Calculated properties

Compound, Symmetry, Case, Functional, Remark, Result, measured
tetragonal HfO4Ti, P-42_1m, -, r2SCANh, -, computed band gap E_g 3.6 eV, "HfO4Ti (orthorhombic, Pbcn): optical gap 3.42 eV (film, annealed, indirect allowed transition, XPS Hf:Ti 0.38:0.62, optical absorption)"
tetragonal FeNiPt2, P4/mmm, uniaxial [001] strain of -1%, DFT (PBE), -, magnetization M 1.2 μB per atom, -
orthorhombic HgRbSe, Cmcm, -, DFT (PBE), -, computed band gap E_g 0.0 eV, -
monoclinic Ba2F8FeMn, P2_1/m, -, PBE+U, -, formation energy -3.5 eV/atom, -
α-Ti, P63/mmc, -, DFT-LDA, doubtful, average Fermi velocity 2.443 10⁵ m/s, -
cubic BeGaPt2, Fm-3m, -, SevenNet-0 (machine-learned potential), -, V/N 13 Å^3/atom, -
FeMnB, Fmmm, -, DFT (PBE), doubtful, unit-cell parameter c 7.181 Å, -
Se, C2/m, -, HSE06+D3(BJ), -, computed band gap E_g 0.0 eV, Se (P3121): band gap 1.79 eV
orthorhombic Au2S3, Fdd2, -, DFT (PBE), doubtful: the gap is so narrow that the bands may be crossed or inverted, computed band gap E_g 0.1 eV, -
orthorhombic As2TaW, Pmm2, -, PET-OMat-S (machine-learned potential), -, lowest optical-branch frequency at the BZ center (negative for an imaginary mode) 75.79 cm^-1, -
wurtzite MgSe, P6_3mc, -, DFT (PBE), -, formation energy -1.3 eV/atom, MgSe (phase not stated): formation enthalpy -1.41 eV/atom (298 K)
W2Mo2S5Se3, -, sheet, HSE06@PBE, -, computed band gap E_g 2.1 eV, -